SnAsTe₃ (R3m)
functional: DFT-LDA
density of states within about 0.2 eV of the Fermi level: 0.469 states/eV per atom

HfZr₃Nb, slab model of the (010) surface, ~14 Å thick, indexed on the ordered crystal's axes, outermost Zr replaced by Ti
functional: HSE06 hybrid DFT
density of states within about 0.2 eV of the Fermi level: 0.995 states/eV per atom

TiMnFeCo (F-43m)
functional: SevenNet-0 (machine-learned potential)
lowest optical phonon at the zone centre (negative if imaginary): 91.87 cm⁻¹

La₄AsTe₃ (R-3m)
functional: PET-MAD-S 1.6 (machine-learned potential)
bulk modulus: 58 GPa

UBi2 (P4/nmm), (101) surface, 7.9 Å film
functional: rVV10
remark: not the ground state; doubtful: it includes the strain energy of another functional's geometry
surface energy: 0.80 J/m²

SrSb₂Se₄ (Fdd2), P_Se center (4-fold site), substituted fraction x = 1/16
functional: r2SCAN meta-GGA
calculated widest gap near the Fermi level: 1.168 eV
calculated gap between filled and empty levels: 0.000 eV

Mg₃CdTe₄ (Pm-3m)
functional: DFT-LDA
density of states within about 0.4 eV of the Fermi level: 0.250 states/eV per atom
energy of mixing from CdTe and MgTe in the Fm-3m structure: 6.641 meV/atom

Ba₃HfFe₂O₉ (P-3m1)
functional: DFT (PBEsol)
remark: doubtful: the moment doesn't fit the electron count, so bands are partly filled on this k-mesh
largest spin moment on one atom: 2.995 μB

Sr3Mg2In9 (C2/m), neutral Mg vacancy, 28-atom cell
functional: r2SCAN meta-GGA
mean outward shift of the defect site's first shell of neighbours: -0.060 Å
largest shift of a host atom: 0.177 Å

Au₅In(110) (P2/m), thickness t = 5.7 Å
functional: DFT (PBEsol)
remark: doubtful: the cells may differ in a second way, such as a distortion that only some of them made, so their differences needn't come from the stated change
work function: 4.96 eV

AgZnGaS3 (Cm), P substituting for S (next to 1 Ag, 1 Ga and 2 Zn), 1 in 18
functional: r2SCAN meta-GGA
substitution energy: 2.03 eV

Al₅AsTe₂Se₂ (Immm)
functional: PET-OMAD-S (machine-learned potential)
remark: doubtful: the cell and its end members may not have kept one structure
energy of mixing from Al5AsSe4 and Al5AsTe4 in the Immm structure: 16.12 meV/atom

Mg2PtAg3O6, (010) film, about 14 Å thick ({11-20} on the underlying hexagonal axes)
functional: DFT (PBEsol)
work function: 4.81 eV

Ag₃In₅Sn (Cm), neutral Va_In center (site 2 of 5), 27-atom supercell, referenced to the pure elements
functional: DFT (PBEsol)
formation energy: 0.59 eV

Na₂PbMnCl₆ (R3), neutral Clᵢ center, simulation box of 30 atoms
functional: PBEsol+U
net spin moment of the cell: 14 μB
largest spin moment on one atom: 4.604 μB

In3Ga2AsSb4 (C2), Ge substituting for Ga (site 2 of 2), 1 in 6
functional: DFT (PBEsol)
remark: doubtful
substitution energy: 0.82 eV